We ran DFT-PBEsol on CaPd2Sn2 [I4/mmm] and found that its computed band gap Eg is 0.00 eV.
We ran mBEEF on ZrV2Se4Te2 [P3m1] (spins alternating (10-10) planes) and found that its DOS near EF (about ±0.4 eV) is 0.534 states/eV per atom and its maximum site-projected spin moment is 1.603 μ_B.
We ran r2SCAN+D3(BJ) on V5Se2S2 [C2/m] and found that its DOS near EF (about ±0.2 eV) is 0.646 states/eV per atom.
When Lu1 P4 Sc5 Se4 [P-1, No. 2] is calculated with MACE-MPA-0 (machine-learned potential), the modulus of rigidity (Hill average) is 34.74 GPa, the isotropic Young's modulus in the Voigt–Reuss–Hill (VRH) scheme is 84.53 GPa, the polycrystalline Poisson's ratio ν (Hill average) is 0.217, the longitudinal sound velocity vl (polycrystalline) is 4.685 km/s, the polycrystalline shear wave velocity is 2.818 km/s and the elastic-constant Debye temperature TD is 327.4 K.
We ran PET-OMat-S (machine-learned potential) on intermetallic NiAg3 [P4/nmm, No. 129] and found that its formation energy from the elements is 0.08 eV per atom.
We ran r2SCAN+D3(BJ) on osmium(VIII) oxide (OsO4) [C2/c, No. 15] (P = 1.5 GPa) and found that its absorption edge at α = 10 μm⁻¹ is 3.551 eV, its spectral reflectance at 589 nm is 18.36 %, its index of refraction n for 589 nm light is 2.499, its optical extinction coefficient at a wavelength of 589 nm is 0.000, its index of refraction n for 193 nm light is 2.183 and its optical extinction coefficient at a wavelength of 193 nm is 1.633.
When C4H9NO2S [P-1, No. 2] is calculated with r2SCAN+D3(BJ)-ATM, the formation energy from the elements is -0.44 eV per atom.
We ran DFT (r2SCAN) on Al2 As5 In4 N1 [P3m1, No. 156] (P = 4.5 GPa) and found that its dilatation ΔV/V is -5.614 %.